Computed values

Crystal; Space group; Case; Theory; Result
BaPd(SO4)2; C2/m; Cl_O, Wyckoff 4i, x = 0.36, y = 0, z = 0.03, growth conditions giving the defect its lowest formation energy; r2SCAN with HSE06 band edges; "charge-state +1 formation energy (EF at the VB maximum) 0.53 eV; charge-state 0 formation energy (EF at the VB maximum) 2.55 eV; charge-state -1 formation energy (EF at the VB maximum) 4.62 eV"
SbTeSe3(110) surface; P2_1/m; terminated by a half layer of Sb over Te; r2SCAN+rVV10; electron work function 4.87 eV